Simulation summary

Q: What does B2GP-PLYP-D3(BJ)//ωB97X-D3(BJ) give for the gas-phase dissociative electron attachment e⁻ + VMe4 → VMe3⁻ + CH3 (remark: not checked against measurements)?
A: The thermochemical threshold energy at 0 K is 1.31 eV.

Q: What does B2GP-PLYP-D3(BJ)//ωB97X-D3(BJ) give for the gas-phase EI fragmentation SnCl3(OAc) + e⁻ → [OAc]⁺ (rearrangement ion) + SnCl3 + 2e⁻ (remark: not checked against measurements)?
A: The thermochemical threshold energy at 0 K is 11.21 eV.

Task: estimate the B2GP-PLYP-D3(BJ)//ωB97X-D3(BJ) result for the gas-phase dissociative electron attachment e⁻ + Ga(EtCp)Me → GaMe + EtCp⁻ (remark: not checked against measurements).
Answer: thermochemical threshold energy at 0 K -0.43 eV

Task: estimate the r2SCAN-D4//ωB97X-D3(BJ) result for e + MnBr(CO)3 → CO + MnBr(CO)2+ + 2e (dissociative ionization, gas phase) (remark: not checked against measurements).
Answer: thermochemical threshold energy at 0 K 9.13 eV

Task: estimate the ωB97M-V//ωB97X-D3(BJ) result for gas-phase negative ion formation via e⁻ + CCl3O → CCl3 + O⁻ (parent molecule: trichloromethoxy radical) (remark: not checked against measurements).
Answer: thermochemical threshold energy at 0 K 2.23 eV

Task: estimate the PBE0-D3(BJ)//ωB97X-D3(BJ) result for the gas-phase dissociative ionization e⁻ + InF3(thf) → InF3 + THF⁺ + 2 e⁻ (thf: tetrahydrofuran) (remark: not checked against measurements).
Answer: thermochemical threshold energy at 0 K 10.33 eV

Q: What does ωB97M-V//ωB97X-D3(BJ) give for the gas-phase dissociative electron attachment e⁻ + Ta(NtBu)H2 → Ta(NtBu)H + H⁻ (remark: not checked against measurements; a ground state's spin is unsure; spin-contaminated; lacks the spin-orbit correction)?
A: The thermochemical threshold energy at 0 K is 2.60 eV.

Task: estimate the ωB97M-V//ωB97X-D3(BJ) result for the gas-phase dissociative ionization e⁻ + In(tBu)2 → In(tBu)⁺ + tBu + 2 e⁻ (remark: not checked against measurements).
Answer: thermochemical threshold energy at 0 K 7.14 eV

Task: estimate the r2SCAN-D4//ωB97X-D3(BJ) result for the gas-phase dissociative electron attachment e⁻ + ZrCl(OMe) → Zr(OMe) + Cl⁻ (remark: not checked against measurements; a ground state's spin is unsure).
Answer: thermochemical threshold energy at 0 K 1.81 eV

Q: What does B2GP-PLYP-D3(BJ)//ωB97X-D3(BJ) give for the gas-phase dissociative ionization e⁻ + GeO(OH)2 → Ge(OH)2⁺ + O + 2 e⁻ (remark: not checked against measurements)?
A: The thermochemical threshold energy at 0 K is 13.18 eV.

Q: What does r2SCAN-D4//ωB97X-D3(BJ) give for the gas-phase dissociative ionization e⁻ + NiOCl → NiO + Cl⁺ + 2 e⁻ (remark: not checked against measurements)?
A: The thermochemical threshold energy at 0 K is 16.80 eV.

Q: What does r2SCAN-D4//ωB97X-D3(BJ) give for the gas-phase dissociative electron attachment e⁻ + ZnHI → ZnI⁻ + H (remark: not checked against measurements)?
A: The thermochemical threshold energy at 0 K is 0.98 eV.